crystal & symmetry & method & film k at 365 nm & optical constant n of the film at a wavelength of 365 nm \\
\hline
beta-FeMoO4 & C2/m & r2SCAN+U with the gap of HSE06, with independent particles & 0.19 & 2.27 \\
NaZnSb2 & Pmmn & r2SCAN+rVV10, with independent particles & 2.16 & 3.13 \\
Sc4AsS2 & Cmcm & r2SCAN, with independent particles & 1.46 & 2.26 \\
Y4Pd2InGe4 & C2/m & r2SCAN, with independent particles & 2.62 & 2.62 \\
Hf2MnZn & P4/mmm & r2SCAN, with independent particles & 3.06 & 3.31 \\
BaV3O8 & P21/m & r2SCAN+U with the gap of HSE06, with independent particles & 0.28 & 2.45 \\
MgCu2Si & Fm-3m & r2SCAN, with independent particles & 3.73 & 1.50 \\
ErNi2P2 & I4/mmm & r2SCAN+rVV10, with independent particles & 2.20 & 2.61 \\
NiO & Fm-3m & r2SCAN with the gap of HSE06, with independent particles & 0.00 & 2.52 \\
chalcopyrite copper indium telluride & - & r2SCAN+rVV10 with the gap of HSE06, with independent particles & 1.16 & 3.03 \\
Ni2Se & P4/nmm & r2SCAN, with independent particles & 2.55 & 2.20 \\
Pa2Co6C & Fm-3m & r2SCAN, with independent particles & 4.03 & 4.37 \\
ScNiB2 & Pnma & r2SCAN, with independent particles & 2.00 & 2.19 \\
Li2CdSn & Fm-3m & r2SCAN, with independent particles & 3.09 & 0.91 \\
PrAuIn & P-62m & r2SCAN, with independent particles & 2.90 & 2.11 \\
Mg14AgIn & P3m1 & r2SCAN, with independent particles & 3.29 & 0.35 \\
Mg4PdGa2 & Cmmm & r2SCAN, with independent particles & 2.96 & 1.53 \\
BaCaBi & P4/nmm & r2SCAN+rVV10, with independent particles & 2.14 & 2.76 \\
Ag2ZrAl & Fm-3m & r2SCAN, with independent particles & 2.51 & 3.03 \\
Ba2Nb5O9 & P4/mmm & r2SCAN, with independent particles & 1.23 & 2.01 \\
V5Se4 & C2/m & r2SCAN, with independent particles & 1.62 & 2.85 \\
HfAl2 & Fd-3m & r2SCAN, with independent particles & 2.97 & 2.65 \\
CoCrO4 (cobalt chromate) & Cmcm & r2SCAN with the gap of HSE06, with independent particles & 0.90 & 2.77 \\
BaV8O16 & P-1 & r2SCAN+U with the gap of HSE06, with independent particles & 0.15 & 2.29 \\